Tl$_2$MgSi$_3$Se$_8$ (C2/c, #15) | r2SCAN+rVV10 | E$_f$: -0.66 eV/atom
NaAlSiO4 (Cc) | r2SCAN meta-GGA | E$_f$: -2.97 eV/atom; vs observed: NaAlSiO4 (phase not stated): formation enthalpy -2094.7 kJ/mol, or -3.1014 eV/atom (298 K)
Li2YbIn (Fm-3m) | DFT (PBE) | E$_f$: -0.25 eV/atom
half-Heusler ZrPtSn | r2SCAN meta-GGA | E$_f$: -1.15 eV/atom
YIr$_2$Al (R-3m, #166) | DFT (PBEsol) | E$_f$: -0.89 eV/atom
Zr6PdSb2 (P-62m) | DFT (PBE) | E$_f$: -0.62 eV/atom
GaSnO(BO$_3$) (Pbcn, #60) | r2SCAN+rVV10 | E$_f$: -1.96 eV/atom
RbLaO2 (R-3m) | r2SCAN meta-GGA | E$_f$: -2.80 eV/atom